- AgInI2 (I4/mcm): WC average electron effective mass 0.36 m0
- Li4Cl3Br (R-3m): PBEsol average electron effective mass 0.40 m0
- MoSeTe (R3m): LDA average electron effective mass 0.49 m0
- Sn2GeSi5 (Pm): r2SCAN (remark: doubtful) average electron effective mass 0.34 m0
- 2H-tin disulfide (P-3m1), nanosheet, 2 layers: PBE+D3 average electron effective mass 0.38 m0
- PdSeO3 (P21/m), sheet, 1 layer: optB88-vdW (remark: doubtful) average electron effective mass 1.90 m0
- Ca4IBr7 (Cm): PBEsol average electron effective mass 0.72 m0
- Y2AlGaO6 (R-3): PBE average electron effective mass 0.55 m0
- Cd3ZnSe4 (Pmm2): LDA average electron effective mass 0.05 m0
- InGaAlAs3 (P3m1): r2SCAN average electron effective mass 0.06 m0
- Y3TlZnAs3P (R3m): rev-vdW-DF2 average electron effective mass 0.70 m0
- Ge2SSe (P2_1/m), nanosheet, 1 layer: WC average electron effective mass 0.26 m0
- MgCdSn2O6 (R3): LDA average electron effective mass 0.24 m0
- Al6P2As3Sb (Cm): r2SCAN (remark: doubtful) average electron effective mass 0.33 m0
- Ca2AsBr (P3m1): PBEsol (remark: doubtful) average electron effective mass 0.28 m0
- Si2CO6 (C222): PBE+D3 average electron effective mass 0.55 m0
- Hf2Se3S (Cm): PBEsol (remark: doubtful: the gap is so narrow that the bands may be inverted) average electron effective mass 0.40 m0
- ScInAl6N8 (Cm): WC average electron effective mass 0.32 m0
- Cu3TaSe3S (R3m): PBEsol average electron effective mass 1.11 m0
- Zr3Se2S4, sheet: GFN1-xTB (tight binding) (remark: doubtful) average electron effective mass 1.34 m0
- B6N3AsP2 (P31m): revPBE (remark: doubtful) average electron effective mass 0.29 m0
- Y2AgAuTi4O12 (Pm): PBE average electron effective mass 6.22 m0
- Ga2TeSe (P6_3mc): LDA (remark: doubtful) average electron effective mass 0.08 m0
- Ga5P2As3 (Imm2): PBEsol average electron effective mass 0.06 m0
- Cu3In2AlO6 (C2/m): PBE average electron effective mass 0.53 m0
- LiVF3 (R3c): PBEsol average electron effective mass 0.60 m0
- copper(I) iodide (CuI) (P4/nmm), nanosheet, 3 layers: r2SCAN+D3(BJ) average electron effective mass 0.26 m0
- NbSeSBr2 (C2/m), nanosheet, 1 layer: PBE+D3(BJ) average electron effective mass 0.86 m0
- Be6ZnCdO8 (Imm2): PBE+D3 average electron effective mass 0.45 m0
- TiGeSi2N4O2 (P1): optB86b-vdW (remark: doubtful) average electron effective mass 1.44 m0
- WMoS2Te2 (Cm): rev-vdW-DF2 average electron effective mass 0.56 m0
- GaAlS3 (C2/m): AM05 (remark: doubtful) average electron effective mass 0.18 m0